Computed values

compound	symmetry	case	theory	ΔE_sub [eV]
Pb3Sn2HgSe6	No. 2	Sb on the Pb site (site 2 of 2), site fraction 1/9	PBEsol	0.7